Computed values

PBEsol run on YPd4Sb2 (P42/mnm), (001) surface, 4.3 Å film finished: density of states within about 0.2 eV of the Fermi level = 0.760 states/eV per atom
HSE03 run on (100)-oriented BaCaPt surface (P4/nmm), 9.4 Å thick film finished: work function = 2.51 eV